DFT results

DFT (PBE) run on orthorhombic Cu₂HgSnS₄ (Pmn2₁) finished: density = 5.421 g/cm³, mean distance to the nearest neighbour = 2.373 Å, lattice constant a = 7.936 Å, lattice constant b = 6.817 Å, lattice constant c = 6.507 Å, shortest distance from Hg to another atom = 2.595 Å [measured: Cu2HgSnS4 (tetragonal, I-42m): density 5.56 g/cm³ (directly measured, not X-ray)]
DFT (PBEsol) run on In4PAs2Sb (P3m1) finished: density = 5.446 g/cm³, mean distance to the nearest neighbour = 2.628 Å, lattice constant a = 4.337 Å, lattice constant c = 14.26 Å, mean distance from the In site to its 4 nearest neighbours = 2.665 Å